At the r²SCAN+rVV10 level, monoclinic C2H6CsNO4S2 in P2_1/c shows a Bader volume averaged over Cs sites of 35.3 Å^3, a Bader volume averaged over C sites of 11.1 Å^3, a Bader volume averaged over O sites of 18.1 Å^3, a Bader volume averaged over N sites of 16.7 Å^3, a Bader volume averaged over H sites of 6.3 Å^3 and a Bader volume averaged over S sites of 5.5 Å^3.
According to r²SCAN+rVV10, monoclinic Na2Ag2UTe4 in C2/m has a Bader volume averaged over Na sites of 10.6 Å^3, a Bader volume averaged over Ag sites of 21.6 Å^3, a Bader volume averaged over U sites of 22.4 Å^3 and a Bader volume averaged over Te sites of 42.4 Å^3.
At the r2SCAN level, orthorhombic Y3CuAu3 in Imm2 shows a Bader volume averaged over Y sites of 16.1 Å^3, a Bader volume averaged over Cu sites of 18.4 Å^3 and a Bader volume averaged over Au sites of 30.1 Å^3.
At the r2SCAN level, orthorhombic CePd2Ga in Pnma shows a Bader volume averaged over Ce sites of 20.5 Å^3, a Bader volume averaged over Pd sites of 20.9 Å^3 and a Bader volume averaged over Ga sites of 15.0 Å^3.
At the r2SCAN level, Ni2IrSn in P4/mmm shows a Bader volume averaged over Ni sites of 11.3 Å^3, a Bader volume averaged over Ir sites of 18.1 Å^3 and a Bader volume averaged over Sn sites of 14.0 Å^3.
At the r²SCAN+rVV10 level, cubic RbAg7Br12 in Im-3 shows a Bader volume averaged over Rb sites of 27.7 Å^3, a Bader volume averaged over Ag sites of 19.4 Å^3 and a Bader volume averaged over Br sites of 31.0 Å^3.
At the r2SCAN level, monoclinic BaAt2O7H2 in C2/c shows a Bader volume averaged over Ba sites of 23.4 Å^3, a Bader volume averaged over At sites of 18.9 Å^3, a Bader volume averaged over O sites of 16.0 Å^3 and a Bader volume averaged over H sites of 1.6 Å^3.
At the r2SCAN level, ScNiCuIn in F-43m shows a Bader volume averaged over Sc sites of 10.7 Å^3, a Bader volume averaged over Ni sites of 16.8 Å^3, a Bader volume averaged over Cu sites of 15.8 Å^3 and a Bader volume averaged over In sites of 19.1 Å^3.
According to r²SCAN+rVV10, monoclinic La2Y3ScTe6 in C2/m has a Bader volume averaged over La sites of 24.2 Å^3, a Bader volume averaged over Y sites of 17.4 Å^3, a Bader volume averaged over Sc sites of 13.7 Å^3 and a Bader volume averaged over Te sites of 40.8 Å^3.
At the r2SCAN level, orthorhombic HgPbP14 in Pnma shows a Bader volume averaged over Hg sites of 26.1 Å^3, a Bader volume averaged over Pb sites of 29.3 Å^3 and a Bader volume averaged over P sites of 21.8 Å^3.
At the r2SCAN level, ScTi2TaN4 in P2/m shows a Bader volume averaged over Sc sites of 8.2 Å^3, a Bader volume averaged over Ti sites of 8.0 Å^3, a Bader volume averaged over Ta sites of 10.8 Å^3 and a Bader volume averaged over N sites of 11.6 Å^3.
At the r²SCAN+U level, Li2AcUF8 in I-4 shows a Bader volume averaged over Li sites of 3.1 Å^3, a Bader volume averaged over Ac sites of 20.6 Å^3, a Bader volume averaged over U sites of 18.7 Å^3 and a Bader volume averaged over F sites of 15.6 Å^3.
At the r2SCAN level, orthorhombic TiTa2Sn in Cmcm shows a Bader volume averaged over Ti sites of 12.8 Å^3, a Bader volume averaged over Ta sites of 18.3 Å^3 and a Bader volume averaged over Sn sites of 27.6 Å^3.
According to r2SCAN, orthorhombic Ba8Au3N in C222 has a Bader volume averaged over Ba sites of 46.6 Å^3, a Bader volume averaged over Au sites of 51.9 Å^3 and a Bader volume averaged over N sites of 21.8 Å^3.
According to r²SCAN+U, monoclinic TiTa2O6 in C2/m has a Bader volume averaged over Ti sites of 8.0 Å^3, a Bader volume averaged over Ta sites of 9.7 Å^3 and a Bader volume averaged over O sites of 12.7 Å^3.
At the r2SCAN level, L12 MnNi3 in Pm-3m shows a Bader volume averaged over Mn sites of 10.0 Å^3 and a Bader volume averaged over Ni sites of 11.6 Å^3.
According to r2SCAN, orthorhombic MgZn10Ga2 in Fmmm has a Bader volume averaged over Mg sites of 7.5 Å^3, a Bader volume averaged over Zn sites of 16.1 Å^3 and a Bader volume averaged over Ga sites of 17.2 Å^3.
According to r2SCAN, cubic Na2MgIn in F-43m has a Bader volume averaged over Na sites of 10.7 Å^3, a Bader volume averaged over Mg sites of 18.0 Å^3 and a Bader volume averaged over In sites of 61.9 Å^3.
At the r2SCAN level, cubic LiMgPtSb in F-43m shows a Bader volume averaged over Li sites of 3.5 Å^3, a Bader volume averaged over Mg sites of 6.1 Å^3, a Bader volume averaged over Pt sites of 30.6 Å^3 and a Bader volume averaged over Sb sites of 27.9 Å^3.
At the r²SCAN+rVV10 level, triclinic C27H41NO8S in P1 shows a Bader volume averaged over C sites of 8.8 Å^3, a Bader volume averaged over H sites of 6.5 Å^3, a Bader volume averaged over O sites of 15.5 Å^3, a Bader volume averaged over N sites of 12.1 Å^3 and a Bader volume averaged over S sites of 15.3 Å^3.
According to r²SCAN+rVV10, rhombohedral Rb3CePu3S8 in R-3m has a Bader volume averaged over Rb sites of 28.6 Å^3, a Bader volume averaged over Ce sites of 19.3 Å^3, a Bader volume averaged over Pu sites of 20.4 Å^3 and a Bader volume averaged over S sites of 33.5 Å^3.
According to r2SCAN, hexagonal SrPt4Ga6 in P-6m2 has a Bader volume averaged over Sr sites of 17.6 Å^3, a Bader volume averaged over Pt sites of 22.7 Å^3 and a Bader volume averaged over Ga sites of 13.8 Å^3.
According to r²SCAN+rVV10, monoclinic CsYP2Se4S3 in C2 has a Bader volume averaged over Cs sites of 39.1 Å^3, a Bader volume averaged over Y sites of 15.2 Å^3, a Bader volume averaged over P sites of 12.8 Å^3, a Bader volume averaged over Se sites of 35.8 Å^3 and a Bader volume averaged over S sites of 30.8 Å^3.
According to r²SCAN+rVV10, orthorhombic Cs8Sb2S in Immm has a Bader volume averaged over Cs sites of 40.7 Å^3, a Bader volume averaged over Sb sites of 66.1 Å^3 and a Bader volume averaged over S sites of 45.6 Å^3.
According to r2SCAN, CuHfSn2S5 in Cmc21 has a Bader volume averaged over Cu sites of 12.6 Å^3, a Bader volume averaged over Hf sites of 12.2 Å^3, a Bader volume averaged over Sn sites of 21.5 Å^3 and a Bader volume averaged over S sites of 25.0 Å^3.
At the r2SCAN level, orthorhombic barium orthoborate in Pnnm shows a Bader volume averaged over Ba sites of 26.2 Å^3, a Bader volume averaged over B sites of 1.7 Å^3 and a Bader volume averaged over O sites of 17.6 Å^3.
According to r2SCAN, tetragonal Ca2Au2In in P4/mbm has a Bader volume averaged over Ca sites of 13.8 Å^3, a Bader volume averaged over Au sites of 31.4 Å^3 and a Bader volume averaged over In sites of 31.2 Å^3.
According to r2SCAN, monoclinic Zr6Ga2C in P2_1/c has a Bader volume averaged over Zr sites of 18.7 Å^3, a Bader volume averaged over Ga sites of 25.7 Å^3 and a Bader volume averaged over C sites of 14.8 Å^3.
According to r2SCAN, monoclinic MnNbPdSe4 in Cm has a Bader volume averaged over Mn sites of 11.9 Å^3, a Bader volume averaged over Pd sites of 16.8 Å^3, a Bader volume averaged over Nb sites of 13.6 Å^3 and a Bader volume averaged over Se sites of 26.1 Å^3.
At the r2SCAN level, cubic ScCo4Cu in F-43m shows a Bader volume averaged over Sc sites of 10.1 Å^3, a Bader volume averaged over Co sites of 13.0 Å^3 and a Bader volume averaged over Cu sites of 13.8 Å^3.
At the r2SCAN level, hexagonal HfMnSi in P-62m shows a Bader volume averaged over Hf sites of 14.2 Å^3, a Bader volume averaged over Mn sites of 13.5 Å^3 and a Bader volume averaged over Si sites of 19.5 Å^3.
According to r2SCAN, Ta4AlC3 in P63/mmc has a Bader volume averaged over Ta sites of 12.9 Å^3, a Bader volume averaged over Al sites of 17.2 Å^3 and a Bader volume averaged over C sites of 11.2 Å^3.